Computed values

Mo2TaSi4 (space group Amm2) by MACE-MPA-0 (machine-learned potential) → Hill-averaged shear modulus GH 154.0 GPa, E_VRH 388.6 GPa, maximum zone-centre phonon frequency ω_max of the modelled cell 389.8 cm-1, ΔE_mix vs. I4/mmm Mo3Si4 and I4/mmm Ta3Si4 -11.45 meV atom⁻¹, VRH Poisson's ratio 0.261, isotropic aggregate VP 7.670 km/s
SnGe2Si3N8 (space group R-3m), point defect Sn_Si^{0}, 28 atoms/cell by MS1 → theoretical widest gap in the density of states around EF 2.167 eV, theoretical HOMO-LUMO energy gap ΔEHL 2.167 eV
TaRh (space group P4/nmm), (001) surface, 6.0 Å film by PBEsol+SOC (remark: doubtful) → DOS near EF (about ±0.2 eV) 1.392 states/eV per atom
Ru2V3 (space group P4/mmm), (110) surface plane, 6.3 Å thin film by vdW-DF3-opt1 (remark: doubtful) → DOS near EF (about ±0.2 eV) 1.175 states/eV per atom
Zn4CdS3Te2 (space group Imm2) by HSE06 hybrid DFT → theoretical VBM–CBM gap 1.6 eV
Ag2Ca4Sr (space group P2_1/m), (001) surface plane, 8.2 Å thin film by MS0 (remark: doubtful) → DOS near EF (about ±0.2 eV) 0.667 states/eV per atom
K-Au-Bi compound K<sub>5</sub>AuBi<sub>2</sub> (space group R-3m), rubidium substitutional on potassium (next to 6 Bi and 8 K), 1 in 20 by SG4 → energy of substitution 0.0 eV
BaCuSn (space group P-6m2), Ni substituting for Cu, 1 in 8 by DFT (PBEsol) → DOS near EF (about ±0.4 eV) 0.772 states/eV per atom
Cu3BaO4 (space group Cmmm), point defect Lu_Ba, 1 out of 4 by WC → theoretical HOMO-LUMO energy gap ΔEHL 0.000 eV
In3Sc6CdMg2 (space group C2/m) by HSE06 hybrid DFT → θD from elastic constants 357.0 K
Sc4As3Te (space group Cmmm), point defect P_Te, 1 out of 4 by r2SCAN meta-GGA → energy of substitution -0.7 eV
LaCa4Se5 (space group I4/mmm), (110) surface plane, 8.9 Å thin film by SOGGA → DOS near EF (about ±0.2 eV) 0.196 states/eV per atom
InRuZrSc (space group P4mm), (110) surface plane, 6.8 Å thin film by HISS → theoretical VBM–CBM gap 0.0 eV
Al2GaCu8 (space group P-1), point defect Au_Cu (site 3 of 4), 1 out of 24 by vdW-DF-C09 → DOS near EF (about ±0.4 eV) 0.260 states/eV per atom
HoVO4 (space group I41/amd), (100) surface, 3.6 Å film by r2SCAN meta-GGA → net magnetization 0.7 μB per atom
ZrS3 (space group P21/m), V substituting for Zr, 1 in 8 by BEEF-vdW → total magnetic moment per cell 0.999 μ_B, largest local magnetic moment (spin contribution) 1.088 μ_B
FeSb2O6, (100) surface slab, ~9 Å thick, outermost O replaced by S by HISS (remark: doubtful: this k-mesh is coarse for a metal) → electron affinity 6.2 eV
orthorhombic Mo2C, point defect N_C, 1 out of 8 by DFT (PBEsol) → DOS near EF (about ±0.4 eV) 0.585 states/eV per atom
YNi2Zn4, (100) film, about 10 Å thick (on the ordered crystal's own axes), with Hg for the outermost Zn by DFT-LDA → E_vac − EF 4.7 eV
Pt3Ni3Pd2Fe2 (space group P1) by PET-OMat-S (machine-learned potential) → vt (polycrystal) 2.322 km/s, θD from elastic constants 321.0 K
V2HfP (space group Cmcm), (100) surface plane, 5.0 Å thin film by r2SCAN meta-GGA → average nearest-neighbor distance ⟨dNN⟩ 2.432 angstrom, slab thickness between the outermost nuclei 3.608 angstrom, shortest interatomic distance 2.331 angstrom
Zn2TiO4 (space group P4322), B substituting for Zn (4-fold site), 1 in 8 by DFT (PBEsol) → total magnetic moment per cell 0.957 μ_B, largest local magnetic moment (spin contribution) 0.190 μ_B
Y2Mg4Ca3, (0001) surface slab, approximately 10 Å thick, indexed in the ordered unit cell, with Ba on the outermost Ca sites by LDA (VWN) → DOS near EF (about ±0.2 eV) 1.244 states/eV per atom
Al5NiPtBa (space group Imm2), (100) surface plane, 6.2 Å thin film by mBEEF → E_vac − EF 3.8 eV
In4CdAs4Se (space group R3m) by DFT-LDA → cell volume per atom 28 Å³/atom
Hg3SSe2 (space group Cc), point defect Zn_Hg (site 3 of 3), 1 out of 18 by r2SCAN meta-GGA → energy of substitution -1.2 eV
MnNb4Ta3 (space group P4/mmm), (110) surface plane, 4.5 Å thin film by HISS (remark: doubtful: the cells may be in different spin or electronic states, so their differences needn't come from the stated change) → net magnetization 0.1 μB per atom
La3IrAu (space group Cmcm), (110) surface, 11.9 Å film by r²SCAN+SOC → theoretical VBM–CBM gap 0.0 eV
CdInBr3 (space group Pnma), point defect S_Br (2-fold site), 1 out of 24 by r2SCAN meta-GGA → theoretical HOMO-LUMO energy gap ΔEHL 0.902 eV
NbWRu2O8 (space group Pmmm) by LAK → DOS near EF (about ±0.4 eV) 0.542 states/eV per atom
ordered Ba0.75Ca0.25 (space group Fm-3m), point defect V_Ba^{0} (next to 4 Ba and 4 Ca), 32-atom supercell, Ba-rich conditions by HSE06 hybrid DFT (remark: doubtful: it includes the strain energy of another functional's geometry) → defect formation enthalpy ΔHf 0.5 eV
Zn3AuPt2Y3 (space group P31m), point defect Ni_Pt, 1 out of 6 by AM05 → DOS near EF (about ±0.4 eV) 0.657 states/eV per atom